Task: estimate the HSE06 result for interstitial H next to interstitial N in wurtzite AlN (P63mc) (charge +1, spin 1/2, about C1 symmetry, nucleus: H with 1 N at 1.03 Å, part of the defect, 1.92 Å from the atom with the most spin).
Answer: isotropic ¹H hyperfine coupling a -15.1 MHz, axial ¹H hyperfine coupling b (A∥ = a + 2b) 8.86 MHz, net spin on the atom (in its Voronoi cell) 0.012 electrons, net s spin on the atom (in its PAW sphere) -0.004 electrons and net p spin on the atom (in its PAW sphere) 0.002 electrons